Simulation summary

trigonal sodium lithium actinium antimonide (NaLi2AcSb2) [P-3m1] | WC | calculated min. direct gap: 0.874 eV
rhombohedral MgAl2GeO6 [R3], fixed MgAl2SnO6 cell | DFT-r2SCAN | calculated min. direct gap: 4.559 eV
tetragonal InAl4P4As [I-4], fixed GaAl4P4As cell | DD-r2SCANH | calculated min. direct gap: 2.922 eV
monoclinic C3F3BrN2S3 [P21/m], fixed C3H3BrN2S3 cell | r2SCAN+D3(BJ)+SOC | calculated min. direct gap: 1.724 eV